Simulation summary

MACE-MPA-0 (machine-learned potential) run on FePtSi2 (P4/mmm, tetragonal) finished: formation energy = -0.24 eV/atom
HSE12 run on ordered GaP0.5Sb0.5 (I-42d, tetragonal) finished: theoretical electronic band gap = 1.85 eV